First-principles data

formula	case	method	remark	quadrupole coupling C_Q of ¹⁷O [MHz]
amorphous InGaO_x (In/Ga = 3/1)	O atom (bonded to 2 In and 2 Ga; to 1 In and 2 Ga without the defect; 2.97 Å from the defect) at an O vacancy (charge 0; the missing O was bonded to 3 In and 1 Ga; nearest metals Ga at 1.6 Å, In at 2.0 Å, In at 2.3 Å, In at 2.7 Å and Ga at 3.4 Å)	HSE06 on r²SCAN geometries	such values missed their lab check; a learned potential made the glass; it may ionize in a larger cell	4.77